Simulation summary

| Formula | System | Theory | Remark | Result |
|---|---|---|---|---|
| aluminum at a Σ7 (321)[-111] symmetrical tilt grain boundary in face-centered cubic copper | dopant on Cu site, 4.18 dopant atoms/nm² | PBEsol + Landauer transport | the same calculation in r2SCAN missed its lab check on pure metals' clean boundaries; may not be converged | ΔRA relative to the clean boundary 0.035 fΩ m²; RA product 0.190 fΩ m²; average electron reflection coefficient 17.9 %; Landauer conductance per unit cross-sectional area 0.9405 ×10¹⁵ S/m² |
| O at the asymmetric 31° grain boundary (-5 -3 4)/(-3 2 1) in θ-CuAl2 | lowest-energy structure located, 5.44 solutes per nm² | LAK + Landauer transport | the same calculation in r2SCAN missed its lab check on pure metals' clean boundaries; the solute changed the boundary's structure | ΔRA relative to the clean boundary 0.496 fΩ m²; RA product 1.53 fΩ m²; R̄ (incident from (-5 -3 4) grain) 59.3 %; R̄ (incident from (-3 2 1) grain) 58.1 %; Landauer conductance per unit cross-sectional area 0.3836 ×10¹⁵ S/m² |